- tetragonal Ta₂Nb₅Au (I4/mmm, no. 139): r²SCAN width of hyperbolic range 0.00 eV, mean interband ε2 from 800 to 2500 nm 67
- TaZn (Cmme): r²SCAN width of hyperbolic range 0.00 eV, mean interband ε2 from 800 to 2500 nm 41
- Sr2Zn4In3Ge (P-4m2): r²SCAN width of hyperbolic range 0.00 eV, mean interband ε2 from 800 to 2500 nm 31
- hexagonal AlRhO₂ (P6₃/mmc, no. 194): r²SCAN width of hyperbolic range 2.10 eV, mean interband ε2 from 800 to 2500 nm 7.2
- tetragonal Y₄ZnAl₃ (P4/mmm, no. 123): r²SCAN width of hyperbolic range 0.00 eV, mean interband ε2 from 800 to 2500 nm 20
- monoclinic Ag₃ZrBr₂Cl₆ (C2/m, no. 12): r²SCAN+rVV10 width of hyperbolic range 0.17 eV, mean interband ε2 from 800 to 2500 nm 1.9
- tetragonal Ti₅GaAl₂ (I4/mmm, no. 139): r²SCAN width of hyperbolic range 0.00 eV, mean interband ε2 from 800 to 2500 nm 44
- orthorhombic LaNi₂PtB (Imma, no. 74): r²SCAN width of hyperbolic range 0.00 eV, mean interband ε2 from 800 to 2500 nm 40
- tetragonal Pt₂Zn (I4/mmm, no. 139): r²SCAN width of hyperbolic range 0.00 eV, mean interband ε2 from 800 to 2500 nm 23
- orthorhombic PrPd₂Si (Pnma, no. 62): r²SCAN width of hyperbolic range 0.00 eV, mean interband ε2 from 800 to 2500 nm 32
- tetragonal Nb₂FePt (P4/mmm, no. 123): r²SCAN width of hyperbolic range 0.00 eV, mean interband ε2 from 800 to 2500 nm 54
- tetragonal Ca₂Pd₃CuAl₄ (P-4m2, no. 115): r²SCAN width of hyperbolic range 0.00 eV, mean interband ε2 from 800 to 2500 nm 47
- tetragonal LiAc₂Pt₄Si₃ (P-4m2, no. 115): r²SCAN width of hyperbolic range 0.00 eV, mean interband ε2 from 800 to 2500 nm 34
- tetragonal Y₄Ag₃Al (P4/mmm, no. 123): r²SCAN width of hyperbolic range 0.00 eV, mean interband ε2 from 800 to 2500 nm 33
- Ni2GaGe2 (Pmmn): r²SCAN width of hyperbolic range 0.00 eV, mean interband ε2 from 800 to 2500 nm 37
- monoclinic CaAgAu (C2/m, no. 12): r²SCAN width of hyperbolic range 0.00 eV, mean interband ε2 from 800 to 2500 nm 23